Simulation summary

Crystal  Symmetry  System  Functional  Remark  Result
Ti2GaGe3  Pm  -  r2SCAN  -  density of electronic states g(E) within roughly 0.4 eV on either side of the Fermi level 0.330 states/eV per atom
Ba3Al2Ge4  C2/m  -  PBEsol  -  isotropic shear modulus μ (Hill approximation) 32.93 GPa; Hill-averaged Young's modulus 80.13 GPa; νH 0.216; polycrystalline longitudinal sound velocity 4.147 km/s; polycrystalline transverse sound velocity 2.494 km/s; Debye temperature from elastic constants 276.0 K
Zn₃Mo₂O₉  P2₁/m  Ga on the Zn site (GaZn) (site 3 of 3), 1 in 6  PBEsol  -  lattice parameter a 7.764 Å; b-axis length 7.043 Å; lattice constant c 8.489 Å; average distance from the dopant site to its 5 nearest neighbors 1.940 Å; volume change per atom -1.552 %
Ca₇Mg₂N₆  C2/m  P on the N site (PN) (5-fold site), 1 in 12  r2SCAN+D4  -  calculated maximum gap around the Fermi energy 1.682 eV; calculated occupied-unoccupied gap 1.682 eV
Ba₂TiRuO₆  I4/mmm  La on the Ba site (LaBa), 1 in 6  BEEF-vdW  -  density of electronic states g(E) within roughly 0.4 eV on either side of the Fermi level 0.292 states/eV per atom; spin polarization P close to the Fermi level -69.56 %; net spin magnetisation per cell 5.001 Bohr magnetons; maximum spin magnetic moment on a single atom 1.232 Bohr magnetons
MnCu₄In  P6₃mc  (101̄0) surface, 4.2 Å film  PBEsol  doubtful: the result may have an error that comes from the set-up or the analysis  maximum spin magnetic moment on a single atom 3.945 Bohr magnetons
Ta3AlB8  P6/mmm  Cl substituting for B (site 1 of 2), 12.5% Cl  r2SCAN  -  average distance from the dopant site to its 3 nearest neighbors 2.527 Å; volume change per atom 21.29 %
GaAlB₂As₄  Amm2  Si on the Al site (SiAl), 1 in 4  PET-OMat-S (machine-learned potential)  -  substitution energy 1.06 eV
CsRhSe₂  R3m  (112̄0) surface, 7.8 Å film  HSE06  -  VBM depth below vacuum 3.66 eV
Sr₃AlO₄F  I4/mcm  -  DD-PBE0  -  calculated maximum gap around the Fermi energy 6.987 eV; calculated occupied-unoccupied gap 6.987 eV
Fe₂Pd₄SeS₃  Cm  -  PET-OMat-S (machine-learned potential)  -  formation energy from the elements -0.30 eV atom⁻¹
Ag₃Te  I4/mmm  (100) surface, 4.3 Å film  PBEsol  -  vacuum work function 4.15 eV
Ba2MgSn6  P-3m1  -  r2SCAN+D3(BJ)-ATM  doubtful  density of electronic states g(E) within roughly 0.2 eV on either side of the Fermi level 0.415 states/eV per atom
LaZrN₂  R3̄m  P on the N site (PN), 1 in 14  PBEsol  -  density of electronic states g(E) within roughly 0.4 eV on either side of the Fermi level 0.278 states/eV per atom
Ge2MgSb7Te14  Pm  close pair  PET-MAD-S 1.6 (machine-learned potential)  doubtful: it includes the strain energy of another functional's geometry  pair interaction energy E_int (negative values indicate attraction) 0.197 eV
Sr₂Bi₂O₂Te₃  C2/m  (010) surface, 4.2 Å film  PBEsol  -  conduction band minimum below the vacuum level 3.26 eV
Pt₁₂Pd₃Ga  P4/mmm  neutral Pd monovacancy (VPd) (site 1 of 2), 32-atom cell  vdW-DF2  -  density of electronic states g(E) within roughly 0.4 eV on either side of the Fermi level 1.163 states/eV per atom
Sc3InC  R-3m  Al substituting for In, 1 in 7  r2SCAN  doubtful: the average over energy may be far from the value at the Fermi level itself, and can even change the other way  density of electronic states g(E) within roughly 0.4 eV on either side of the Fermi level 0.214 states/eV per atom
Ni₂Ge  P6₃/mmc  Ga on the Ni site (GaNi) (11-fold site), 1 in 24  HSE06  -  density of electronic states g(E) within roughly 0.4 eV on either side of the Fermi level 0.362 states/eV per atom
Au₂GaSn₂  Cmc2₁  In on the Ga site (InGa), 1 in 6  PBEsol  -  density of electronic states g(E) within roughly 0.4 eV on either side of the Fermi level 0.293 states/eV per atom
RuPt₂Ni₂Al₅  P4mm  neutral Pt monovacancy (VPt) (next to 8 Al, 1 Ni, 4 Pt and 1 Ru), 40-atom cell  PBEsol  -  density of electronic states g(E) within roughly 0.4 eV on either side of the Fermi level 0.420 states/eV per atom
RuIrCo₂Zn₁₂  Fmm2  -  r2SCAN  -  average volume per atom 13.0 Å³ per atom
Ti₄PdS₈  C2/m  neutral interstitial Pd (Pdᵢ), 26-atom cell  r2SCAN  -  largest atomic shift in the host crystal 0.062 Å
RbNa2Bi  Pmmn  -  PBEsol  -  average volume per atom 37.6 Å³ per atom
ScPo  P6₃/mmc  (112̄0) surface, 6.0 Å film  HSE06  doubtful: this k-mesh is coarse for a metal  vacuum work function 3.25 eV
SrLa₂SnO₆  R3  Ce on the La site (CeLa) (site 2 of 2), 1 in 8  HLE17  -  net spin magnetisation per cell 1.002 Bohr magnetons; maximum spin magnetic moment on a single atom 1.036 Bohr magnetons
Hf₂ZrTiS₈  Pm  nanosheet, 2 layers  TASK  -  conduction band minimum below the vacuum level 5.42 eV
CsH₂PO₄  Fdd2  -  PBEsol  doubtful  directional harmonic mean hole mass ⟨1/mh*⟩⁻¹ 4.939 m0
Mg₂Cd₄Se₂S₃Te  Cm  -  PET-OMAD-S (machine-learned potential)  -  average volume per atom 26.7 Å³ per atom
alpha-SnF₂  -  -  PBEsol  -  calculated maximum gap around the Fermi energy 3.036 eV; calculated occupied-unoccupied gap 3.036 eV
Ca2Cu4AlGe3  C222  Fe substituting for Cu (site 2 of 3), 1 in 12  HSE06  doubtful  net spin magnetisation per cell 3.217 Bohr magnetons
Ga3B2P3Sb2  R3m  (11-20) surface, 7.5 Å film  vdW-DF2  doubtful: it includes the strain energy of another functional's geometry  surface formation energy 0.21 J m-2